| Compound | Space group | System | Theory | Electron effective mass [mₑ] |
|---|---|---|---|---|
| MgCdZnS₃ | P3m1, no. 156 | -1.2% equibiaxial strain in (0001) | r2SCAN+D3(BJ) | 0.21 |